Computed values

| compound | space group | method | modulus of rigidity (G) [GPa] | E [GPa] |
|---|---|---|---|---|
| CuNb4S8 | F-43m, #216 | DFT-PBEsol | 30 | 81 |
| Zr5Ag2Sb | I4/mcm, #140 | r²SCAN+rVV10 | 31 | 84 |
| CaBiO2Cl | P2_1/m, #11 | r²SCAN+rVV10 | 21 | 56 |
| Al8VMo3N16H8 | P6_3/mmc, #194 | DFT-r2SCAN | 54 | 132 |